formula & case & method & remark & C_Q (e²qQ/h) of ¹¹⁵In [MHz] \\
\hline
amorphous In-Ga-O with In:Ga = 2:1 & In atom (bonded to 5 O; 2.88 Å from the defect) at interstitial H (charge +1; as a hydroxyl; nearest metals In at 2.5 Å, In at 2.7 Å, In at 2.7 Å, In at 2.8 Å and In at 2.9 Å) & LAK on r2SCAN geometries & such values missed their lab check, which had only other elements; a learned potential made the glass & 203 \\